According to rev-vdW-DF2, AlH(CH3)F(ads) → AlH(CH3)(ads) + F(ads) on Al-terminated γ-TiAl(110) has a transition-state Al–F bond length for the bond being broken of 2.42 Å, an absolute value of the transition-state imaginary frequency, frozen slab of 80 cm-1, a net Bader charge of the adsorbate at the transition state of -1.30 e and a zero-point energy correction to the forward activation energy of 0.01 eV.

According to rev-vdW-DF2, AlFI_ads → AlI_ads + F_ads on aluminum-terminated Al3Ti(110) has a transition-state Al–F bond length for the bond being broken of 2.68 Å, an absolute value of the transition-state imaginary frequency, frozen slab of 94 cm-1, a net Bader charge of the adsorbate at the transition state of -1.13 e and a zero-point energy correction to the forward activation energy of -0.02 eV.

At the rev-vdW-DF2 level, the reaction Al(CH3)F* → Al(CH3)* + F* on Al/Ir-terminated IrAl(110) shows a transition-state Al–F bond length for the bond being broken of 2.50 Å, an absolute value of the transition-state imaginary frequency, frozen slab of 147 cm-1, a net Bader charge of the adsorbate at the transition state of 0.34 e and a zero-point energy correction to the forward activation energy of -0.02 eV.

At the rev-vdW-DF2 level, AlH3F_ads → AlH3_ads + F_ads on aluminum-terminated RuAl(100) shows a transition-state Al–F bond length for the bond being broken of 3.31 Å, an absolute value of the transition-state imaginary frequency, frozen slab of 89 cm-1, a net Bader charge of the adsorbate at the transition state of -1.31 e and a zero-point energy correction to the forward activation energy of -0.05 eV.